Simulation summary

uncovered (100) face of Si0.5Ge0.5, reconstructed into asymmetric dimers with primitive (2×2) periodicity, surface Si atom (bonded to Si and 2 Ge, and to Cl of the adsorbate; 0.6 Å below the adsorbate-free surface's top heavy atom) beside intact adsorbed Si2Cl6, coverage 0.82 per nm²
functional: r2SCAN+rVV10
remark: one random arrangement of the alloy; at best metastable, as a reacted form is lower
d_Si-Si: 2.35 angstrom
smallest bonded Si–Ge distance: 2.39 angstrom
d_max(Si–Ge): 2.51 angstrom
Si–Cl bond length to the adsorbate: 2.26 angstrom